First-principles data

Q: What does r2SCAN+rVV10 give for the (111) surface of non-polar orthorhombic (Pbcn) HfO2 (with water at a chemical potential of -1.0 eV from a free molecule's energy at 0 K, lowest termination found) (remark: this method missed its lab check)?
A: The surface energy is 1.03 J/m².